Computed values

According to r2SCAN with semicore states, an O atom (bonded to 2 In and 2 Ga at 1.85 to 2.34 Å) in amorphous In-Ga oxide (In:Ga = 2:1) (defect-free, quenched sample 6) (remark: such values missed their lab check; a learned potential made the glass) has a nuclear quadrupole coupling constant C_Q of ¹⁷O of 3.50 MHz.
At the r²SCAN level, an O atom (bonded to 3 Ga; 2.64 Å from the defect) at an O vacancy holding one H (charge +1; as H on metal; the missing O was bonded to 2 Ga and 1 Zn; nearest metals Ga at 1.7 Å, Zn at 2.0 Å, Ga at 2.5 Å, Ga at 2.8 Å and Ga at 3.2 Å) in amorphous Ga-Zn oxide (Ga:Zn = 5:1) (remark: such values missed their lab check; a learned potential made the glass) shows a nuclear quadrupole coupling constant C_Q of ¹⁷O of 6.25 MHz and a η (EFG) of 0.57.
According to HSE06 on r2SCAN geometries, an O atom (neighbours Ga at 1.83 Å (which has 4 O), Ga at 1.84 Å (4 O), Zn at 1.97 Å (3 O); 3.55 Å from the defect) at an O vacancy with one H 2.8 Å away (charge -1; as H on metal; the missing O was bonded to 2 Ga and 1 Zn; the metals nearest to the vacant site are Ga at 1.5 Å, Zn at 1.9 Å, Ga at 2.1 Å, Zn at 3.3 Å and Ga at 3.4 Å) in amorphous gallium-zinc oxide (1:1 Ga:Zn) (remark: such values missed their lab check; a learned potential made the glass; metals trap two of the electrons) has a nuclear quadrupole coupling constant C_Q of ¹⁷O of 5.07 MHz and a η (EFG) of 0.66.
According to LAK on r2SCAN geometries, an O atom (bonded to 1 Ga and 2 Zn; 3.27 Å from the defect) at an O vacancy holding one H (charge -1; as H on metal; the missing O was bonded to 4 Zn; nearest metals Zn at 1.7 Å, Zn at 2.0 Å, Zn at 2.3 Å, Zn at 2.7 Å and Zn at 3.3 Å) in amorphous gallium-zinc oxide (1:2 Ga:Zn) (remark: such values missed their lab check; a learned potential made the glass; it may ionize in a larger cell; metals trap two of the electrons, and in HSE06 such forms are almost never as stable as charge +1; includes a lasting rearrangement of the glass) has a nuclear quadrupole coupling constant C_Q of ¹⁷O of 5.05 MHz.
At the r²SCAN level, an O atom (bonded to 3 In; 2.87 Å from the defect) at an O vacancy (charge +2; the missing O was bonded to 4 In; nearest metals In at 2.4 Å, In at 2.5 Å, In at 2.5 Å, In at 2.7 Å and Zn at 3.5 Å) in amorphous indium-zinc oxide (2:1 In:Zn) (remark: such values missed their lab check; a learned potential made the glass) shows a nuclear quadrupole coupling constant C_Q of ¹⁷O of 5.54 MHz and a η (EFG) of 0.15.
At the r²SCAN level, an O atom (bonded to 3 In and 1 Ga; to 4 In without the defect; 3.07 Å from the defect) at interstitial H (charge -1; as a hydroxyl; nearest metals In at 2.5 Å, In at 2.5 Å, In at 2.6 Å, In at 2.8 Å and In at 3.2 Å) in amorphous In-Ga oxide (In:Ga = 3:1) (remark: such values missed their lab check; a learned potential made the glass; metals trap two of the electrons, and in HSE06 such forms are almost never as stable as charge +1; includes a lasting rearrangement of the glass) shows a nuclear quadrupole coupling constant C_Q of ¹⁷O of -3.19 MHz and a η (EFG) of 0.12.
At the LAK on r2SCAN geometries level, an O atom (bonded to 3 Ga at 1.86 to 1.88 Å) in amorphous In-Ga-Zn oxide (In:Ga:Zn = 1:4:1) (defect-free, quenched sample 6) (remark: such values missed their lab check; a learned potential made the glass) shows a nuclear quadrupole coupling constant C_Q of ¹⁷O of 5.97 MHz.
According to r²SCAN, an O atom (bonded to 2 Ga and 1 Zn; 3.17 Å from the defect) at an O vacancy (charge +2; the missing O was bonded to 2 Ga and 1 Zn; nearest metals Ga at 1.4 Å, Zn at 2.2 Å, Ga at 2.5 Å, Zn at 2.7 Å and Zn at 2.8 Å) in amorphous mixed oxide of indium, gallium and zinc in the atomic proportions 2:1:3 (remark: such values missed their lab check; a learned potential made the glass; includes a lasting rearrangement of the glass) has a nuclear quadrupole coupling constant C_Q of ¹⁷O of -3.18 MHz and a η (EFG) of 0.88.
At the HSE06 on r2SCAN geometries level, an O atom (bonded to 3 Ga; 2.52 Å from the defect) at interstitial H (charge +1; as a hydroxyl; nearest metals Ga at 2.3 Å, In at 2.4 Å, Ga at 2.5 Å, In at 2.7 Å and Ga at 2.8 Å) in amorphous indium-gallium oxide (1:5 In:Ga) (remark: such values missed their lab check; a learned potential made the glass) shows a nuclear quadrupole coupling constant C_Q of ¹⁷O of 4.69 MHz.
At the HSE06 on r2SCAN geometries level, an O atom (bonded to 2 In and 1 Ga; to 2 In and 2 Ga without the defect; 2.69 Å from the defect) at an O vacancy holding one H (charge -1; as H on metal; the missing O was bonded to 1 In, 1 Ga and 1 Zn; nearest metals Zn at 1.9 Å, Ga at 1.9 Å, In at 2.2 Å, Ga at 3.2 Å and In at 3.7 Å) in amorphous mixed oxide of indium, gallium and zinc in the atomic proportions 3:2:1 (remark: such values missed their lab check; a learned potential made the glass; metals trap two of the electrons, and in HSE06 such forms are almost never as stable as charge +1) shows a nuclear quadrupole coupling constant C_Q of ¹⁷O of -3.83 MHz.
At the LAK on r2SCAN geometries level, an O atom (bonded to 1 In, 1 Ga and 1 Zn; to 1 In, 1 Ga and 2 Zn without the defect; 2.70 Å from the defect) at interstitial H (charge +1; as a hydroxyl; nearest metals Ga at 2.4 Å, Zn at 2.6 Å, In at 2.7 Å, Ga at 3.2 Å and Zn at 3.3 Å) in low-density a-InGaZnO4 (ρ = 4.75 g/cm³) (remark: such values missed their lab check; a learned potential made the glass; includes a lasting rearrangement of the glass) shows a nuclear quadrupole coupling constant C_Q of ¹⁷O of 4.48 MHz.
According to r²SCAN, an O atom (bonded to 1 Ga and 2 Zn; 3.37 Å from the defect) at interstitial H (charge -1; as a hydroxyl; nearest metals Ga at 2.5 Å, Zn at 2.5 Å, In at 3.0 Å, In at 3.0 Å and Ga at 3.0 Å) in amorphous mixed oxide of indium, gallium and zinc in the atomic proportions 1:3:6 (remark: such values missed their lab check; a learned potential made the glass; it may ionize in a larger cell; metals trap two of the electrons, and in HSE06 such forms are almost never as stable as charge +1) has a nuclear quadrupole coupling constant C_Q of ¹⁷O of 4.44 MHz and a η (EFG) of 0.18.
At the r2SCAN with semicore states level, an O atom (bonded to 1 In and 2 Ga at 1.84 to 2.16 Å) (the lower in coupling of 2 such) in amorphous In-Ga oxide (In:Ga = 1:2) (defect-free, quenched sample 5) (remark: such values missed their lab check; a learned potential made the glass) shows a nuclear quadrupole coupling constant C_Q of ¹⁷O of 3.87 MHz.
At the LAK on r2SCAN geometries level, an O atom (bonded to 4 In and 1 Zn at 2.19 to 2.46 Å) in amorphous In-Ga-Zn oxide (In:Ga:Zn = 10:1:1) (defect-free, quenched sample 7) (remark: such values missed their lab check; a learned potential made the glass) shows a nuclear quadrupole coupling constant C_Q of ¹⁷O of 0.59 MHz.
At the HSE06 on r2SCAN geometries level, an O atom (bonded to 3 In; to 4 In without the defect; 3.14 Å from the defect) at an O vacancy holding two H (charge 0; as two H on metals; the missing O was bonded to 3 In; nearest metals In at 2.2 Å, In at 2.3 Å, In at 2.4 Å, In at 3.2 Å and In at 3.2 Å) in In2O3 with an amorphous structure (remark: such values missed their lab check; a learned potential made the glass) shows a nuclear quadrupole coupling constant C_Q of ¹⁷O of 3.38 MHz.
At the r²SCAN level, an O atom (bonded to 3 In; 3.70 Å from the defect) at an O vacancy (charge +2; the missing O was bonded to 3 In; nearest metals In at 2.1 Å, In at 2.1 Å, In at 2.7 Å, Zn at 3.0 Å and In at 3.8 Å) in amorphous indium-zinc oxide (5:1 In:Zn) (remark: such values missed their lab check; a learned potential made the glass) shows a nuclear quadrupole coupling constant C_Q of ¹⁷O of 4.41 MHz and a η (EFG) of 0.46.
At the r2SCAN with semicore states level, an O atom (bonded to 2 In and 2 Zn at 1.96 to 2.24 Å) in amorphous indium-zinc oxide (1:1 In:Zn) (quenched, defect-free, sample ID 5) (remark: such values missed their lab check; a learned potential made the glass) shows a nuclear quadrupole coupling constant C_Q of ¹⁷O of -3.39 MHz.
According to LAK on r2SCAN geometries, an O atom (bonded to 4 Zn; 2.58 Å from the defect) at interstitial H (charge -1; as a hydroxyl; nearest metals Zn at 2.4 Å, Zn at 2.5 Å, Zn at 2.6 Å, Zn at 2.6 Å and Zn at 2.8 Å) in amorphous gallium-zinc oxide (1:5 Ga:Zn) (remark: such values missed their lab check; a learned potential made the glass; it may ionize in a larger cell; metals trap two of the electrons, and in HSE06 such forms are almost never as stable as charge +1; includes a lasting rearrangement of the glass) has a nuclear quadrupole coupling constant C_Q of ¹⁷O of 1.54 MHz.
At the LAK on r2SCAN geometries level, an O atom (bonded to 1 In, 1 Ga and 1 Zn; 3.12 Å from the defect) at interstitial H (charge -1; as H on metal; nearest metals Zn at 1.7 Å, Ga at 1.9 Å, Zn at 2.4 Å, Ga at 2.5 Å and In at 3.4 Å) in amorphous mixed oxide of indium, gallium and zinc in the atomic proportions 1:2:1 (remark: such values missed their lab check; a learned potential made the glass; usually not the lowest form at this charge) shows a nuclear quadrupole coupling constant C_Q of ¹⁷O of -3.44 MHz.
At the LAK on r2SCAN geometries level, an O atom (bonded to 3 In at 2.10 to 2.18 Å) in amorphous In-Ga oxide (In:Ga = 1:1) (defect-free, quenched sample 7) (remark: such values missed their lab check; a learned potential made the glass) shows a nuclear quadrupole coupling constant C_Q of ¹⁷O of 5.40 MHz.
According to LAK on r2SCAN geometries, an O atom (bonded to 2 Ga and 1 Zn; to 3 Ga and 1 Zn without the defect; 2.59 Å from the defect) at an O vacancy holding two H (charge +2; as one H on metal and a hydroxyl; the missing O was bonded to 2 Ga and 1 Zn; nearest metals Ga at 1.7 Å, Zn at 2.0 Å, Ga at 2.5 Å, Zn at 2.9 Å and Ga at 3.1 Å) in amorphous gallium-zinc oxide (2:1 Ga:Zn) (remark: such values missed their lab check; a learned potential made the glass; includes a lasting rearrangement of the glass) has a nuclear quadrupole coupling constant C_Q of ¹⁷O of 5.03 MHz.
According to LAK on r2SCAN geometries, an O atom (bonded to 2 In and 2 Zn; 3.36 Å from the defect) at interstitial H (charge -1; as a hydroxyl; nearest metals Zn at 2.5 Å, In at 2.8 Å, Zn at 2.9 Å, Zn at 3.1 Å and In at 3.1 Å) in amorphous indium-zinc oxide (1:2 In:Zn) (remark: such values missed their lab check; a learned potential made the glass; it may ionize in a larger cell; metals trap two of the electrons, and in HSE06 such forms are almost never as stable as charge +1) has a nuclear quadrupole coupling constant C_Q of ¹⁷O of 4.28 MHz.
According to r2SCAN with semicore states, an O atom (bonded to 4 Zn at 1.92 to 2.03 Å) in amorphous indium-zinc oxide (1:5 In:Zn) (quenched, defect-free, sample ID 5) (remark: such values missed their lab check; a learned potential made the glass) has a nuclear quadrupole coupling constant C_Q of ¹⁷O of 1.10 MHz.
At the HSE06 on r2SCAN geometries level, an O atom (bonded to 1 Ga and 2 Zn; to 1 Ga and 3 Zn without the defect; 1.65 Å from the defect) at interstitial H (charge +1; as a hydroxyl; nearest metals Zn at 2.4 Å, Zn at 2.6 Å, Zn at 2.8 Å, Ga at 2.9 Å and In at 3.0 Å) in amorphous mixed oxide of indium, gallium and zinc in the atomic proportions 1:1:2 (remark: such values missed their lab check; a learned potential made the glass; includes a lasting rearrangement of the glass; the sign means little, as η is near 1) shows a nuclear quadrupole coupling constant C_Q of ¹⁷O of -3.02 MHz.